First-principles data

r2SCAN+rVV10 run on TlIn2Sn2Cl7 (space group C2/m) finished: calculated E_g = 2.61 eV
r2SCAN+rVV10 with HSE06 band edges run on LaGaTe2 (space group P21/m), Te vacancy, site 2e at 0.72 0.25 0.93, in the growth that favours it most finished: defect formation energy at the valence band maximum (q = +2) = 0.91 eV, defect formation energy at the valence band maximum (q = +1) = 1.60 eV, defect formation energy at the valence band maximum (q = 0) = 2.33 eV, defect formation energy at the valence band maximum (q = -1) = 3.30 eV, defect formation energy at the valence band maximum (q = -2) = 4.28 eV, defect formation energy at the valence band maximum (q = -3) = 5.43 eV